First-principles data

DFT (r2SCAN) gives BaNiPF in P4/nmm (+1.6% biaxial strain in the (001) plane) an average volume per atom of 19.0 Å3/atom.
DFT (r2SCAN) gives Li5InF8 in I-4m2 an average volume per atom of 9.4 Å3/atom.